Within r²SCAN, a Zn vacancy with added H near the interface of amorphous Al2O3 on ZnO(11-20) (2.3 Å deep in ZnO, measured from interface 1) (remark: one site in one model; the defect moves or rebonds away from this site; not checked against measurements) is found to have a binding energy (positive if bound) relative to a free H atom (charge +2 before and after) of 4.86 eV.